First-principles data

Calculations on C16H12N3O4Re (P-1, triclinic) with r2SCAN+rVV10 yield a mean atomic volume of 10.7 Å3/atom.

With r2SCAN, we obtain for Zr4CoGe3 (Pm, monoclinic) (remark: metallic, and in good metals electrons carry most of the heat) a Pugh's ductility index (B/G) of 1.82, a longitudinal wave velocity of 5.65 km s⁻¹, a sound velocity vT (shear mode) of 3.18 km s⁻¹, an average sound velocity of 3.54 km s⁻¹, a θD of 399 K and a minimum lattice thermal conductivity of 0.96 W m-1 K-1.

With r2SCAN, we obtain for SrMg6Ni6 (Immm, orthorhombic) a Drude plasma frequency of 3.79 eV, an rms band velocity at the Fermi level of 3.88 ×10⁵ m/s, a ρ0λ product of 14.1 ×10⁻¹⁶ Ω m², an ωp,min of 3.29 eV, a Drude plasma energy (maximum over directions) of 4.61 eV and a best-axis ρλ of 10.3 ×10⁻¹⁶ Ω m².

With r2SCAN, we obtain for Gd2BiO2 (I4/mmm, tetragonal) a gadolinium 5d density of states at the Fermi energy per eV per gadolinium atom of 0.056, a gadolinium 4f density of states at the Fermi energy per eV per gadolinium atom of 0.009, a bismuth 6s density of states at the Fermi energy per eV per bismuth atom of 0.014, a bismuth 6p density of states at the Fermi energy per eV per bismuth atom of 0.43 and an oxygen 2p density of states at the Fermi energy per eV per oxygen atom of 0.010.